Calculated properties

Compound	Method	Remark	Binding energy of the free neutral atom to the sheet (positive if bound) [eV]
an adatom of S on free-standing monolayer 2H-WS2	r²SCAN+rVV10	not checked against measurements	1.87
an adatom of Hf on free-standing monolayer h-BN	HSE	not checked against measurements	0.32
single Na adatom on a freestanding 1T-HfS<sub>2</sub> monolayer	rev-vdW-DF2	depends on the cell's size; not checked against measurements	2.33
single Se adatom on a freestanding 1T-SnSe<sub>2</sub> monolayer	rev-vdW-DF2	not checked against measurements	2.15
free-standing 2H-WSe<sub>2</sub> monolayer with an Si interstitial inside the layer	HSE	the same atoms are lower as another defect; not checked against measurements	0.83
isolated chlorine adatom on an unsupported 2H-MoS<sub>2</sub> monolayer	HSE	not checked against measurements	0.53